* Sr2SeH2 [No. 139]: MACE-MPA-0 (machine-learned potential) volume 20.2 Å3/atom
* Cd3Zn3S5Se [No. 156]: DFT (PBEsol) (remark: doubtful) ⟨ε∞⟩ 6.484, isotropic average of the lattice thermal conductivity tensor at 300 K 7.607 W/m-K, 300 K lattice thermal conductivity (LTC) transverse to the c axis 8.567 W/m-K, κL along the c axis at 300 K 5.687 W/m-K, lattice thermal conductivity (κxx + κyy + κzz)/3 at 300 K with one isotope per element 7.881 W/m-K, static refractive index n(0) averaged over directions 2.546
* Ir2MgAl [No. 123]: PET-OMat-S (machine-learned potential) modulus of rigidity (Hill average) 100.7 GPa, isotropic Young's modulus in the Voigt–Reuss–Hill (VRH) scheme 253.2 GPa, elastic stiffness constant C11 314.3 GPa, elastic stiffness constant C12 117.6 GPa, elastic stiffness constant C13 112.5 GPa, elastic stiffness constant C33 259.0 GPa
* Al7GaC2O8 [Cm]: DFT (PBEsol) aggregate shear-wave velocity VS 4.628 km/s, Debye characteristic temperature from elastic data 659.5 K